DFT (PBEsol) gives a neutral molybdenum-site vacancy in Al1 Mo1 Ti2 [P4/mmm] (32-atom supercell, referenced to the pure elements) a formation energy of 2.55 eV.
mBEEF predicts that Bi2 Pb1 Se3 Te1 [P2/m] has a calculated band gap of 0.61 eV.
OFR2 gives a neutral gallium-site vacancy in Ga1 Mg3 [Pmmn] (32-atom supercell) a density of states within about 0.4 eV of the Fermi level of 0.378 states/eV per atom.
DFT (PBEsol) gives iridium on the tin site in Ca2 O4 Sn1 [Pbam] (on 1 of 4 sublattice sites) a substitution energy of 3.47 eV.